Simulation summary

At the hybrid DFT (HSE06) level, hexagonal Zn3Mg4(10-11) (space group P63/m) (slab thickness = 7.7 Å) shows a work function of 3.41 eV.

According to rev-vdW-DF2, the (110) surface of V3W3N4 (space group P4mm) (4.1 Å film) has a work function of 3.99 eV.

At the rMS-RPBEl level, tetragonal Cu4YAs2(100) (space group P42/mnm) (slab thickness = 3.7 Å) shows a work function of 3.97 eV.

At the DFT (r2SCAN) level, monoclinic In2Hf5(100) (space group C2/m) (slab thickness = 6.3 Å) shows a work function of 3.47 eV.

According to DFT-PBEsol, a (010)-oriented slab of Pd4InSb3 (~11 Å thick, indexed on the ordered crystal's axes, outermost Sb replaced by P) has a work function of 4.96 eV.

According to DFT-PBEsol, a (10-10)-oriented slab of NiTi6As2 (~12 Å thick, indexed on the ordered crystal's axes, outermost Ti replaced by Zr) has a work function of 3.63 eV.

According to vdW-DF3-opt2, monoclinic Zn3NiPt(110) (space group C2/c) (slab thickness = 8.2 Å) has a work function of 4.74 eV.

At the OFR2 level, monoclinic SnInSr2(100) (space group P21/m) (slab thickness = 18.7 Å) shows a work function of 3.04 eV.

According to hybrid DFT (HSE06), tetragonal Ru2TaGe(100) (space group I4/mmm) (slab thickness = 6.2 Å) has a work function of 4.59 eV.

According to DFT (r2SCAN), 2H-Au(11-20) (slab thickness = 8.5 Å) (remark: doubtful) has a work function of 4.98 eV. In experiments on Au (phase not stated), the work function is 5.1 eV (typical value, very clean surface).

According to DFT (r2SCAN), monoclinic Ti3Zr2Ge4(010) (space group P21/c) (slab thickness = 13.8 Å) has a work function of 3.33 eV.

At the r2SCAN+D3(BJ)-ATM level, orthorhombic Rh2Sb(100) (space group Pnma) (slab thickness = 8.5 Å) shows a work function of 4.37 eV.

According to HSE12, orthorhombic Ni2B(001) (space group Pnma) (slab thickness = 6.2 Å) has a work function of 4.88 eV.

At the DFT-PBEsol level, orthorhombic Ru2BaGe2(010) (space group Fddd) (slab thickness = 13.1 Å) shows a work function of 3.92 eV.

According to BEEF-vdW, the (100) surface of Ti2Bi (space group I4/mmm) (6.1 Å film) has a work function of 4.15 eV.

At the hybrid DFT (HSE06) level, cubic Al2CoRh(110) (space group Fm-3m) (slab thickness = 8.2 Å) shows a work function of 4.73 eV.

At the DFT-PBEsol level, trigonal Pd3Sc2Mg(10-10) (space group P-3m1) (slab thickness = 7.9 Å) shows a work function of 3.65 eV.

According to DFT (LDA), the (110) surface of BaPdCuGa2 (space group P4/nmm) (8.7 Å film) has a work function of 3.05 eV.

According to DFT-PBEsol, tetragonal NiFe8(100) (space group I4/mmm) (slab thickness = 8.4 Å) has a work function of 4.07 eV.

At the DFT (r2SCAN) level, the (311) surface of Sc3Ga (space group Pm-3m) (7.8 Å film) shows a work function of 3.36 eV.

According to vdW-DF-cx, rhombohedral AlZn2Ba(11-20) (space group R3m) (slab thickness = 6.5 Å) has a work function of 2.72 eV.

According to DFT-PBEsol, rhombohedral Mo3Nb(0001) (space group R-3m) (slab thickness = 5.5 Å) has a work function of 3.92 eV.

According to DFT-PBEsol, a (100)-oriented slab of In2CuPd8 (~13 Å thick, indexed on the ordered crystal's axes, outermost In replaced by Sn) has a work function of 4.58 eV.

According to DFT (r2SCAN), the (110) surface of CrIrGa2 (space group Fm-3m) (8.5 Å film) has a work function of 4.86 eV.

According to DFT-PBEsol, orthorhombic CoMnGe(010) (space group Pnma) (slab thickness = 3.7 Å) has a work function of 4.51 eV.

According to DFT (r2SCAN), rhombohedral Zn2Zr3La2(11-20) (space group R3m) (slab thickness = 7.6 Å) has a work function of 3.31 eV.

According to WC, a (10-11)-oriented slab of Pt2B (thickness ~10 Å, Au replacing the outermost Pt atoms) has a work function of 5.12 eV.

At the TASK level, a (010)-oriented slab of SnAgAu4 (~13 Å thick, indexed on the ordered crystal's axes, outermost Au replaced by In) shows a work function of 3.59 eV.

According to hybrid DFT (HSE06), orthorhombic InZn2AgSr(100) (space group Imm2) (slab thickness = 8.6 Å) has a work function of 3.33 eV.

According to hybrid DFT (HSE06), a (11-20)-oriented slab of PtGdP (thickness ~10 Å, Y replacing the outermost Gd atoms) (remark: doubtful) has a work function of 4.12 eV.

According to r2SCAN+D3(BJ), monoclinic La4CSe3(110) (space group P2/c) (slab thickness = 10.7 Å) has a work function of 2.34 eV.

According to DFT (r2SCAN), tetragonal Zn5CuAg4(101) (space group P4/mmm) (slab thickness = 11.5 Å) has a work function of 4.29 eV.